First-principles data

Compound	Symmetry	System	Method	Density of states N(E) averaged over approximately E<sub>F</sub> ± 0.2 eV [states/eV per atom]
Ag7Pb3	C2/m	at 10 GPa	hybrid DFT (HSE06)	0.253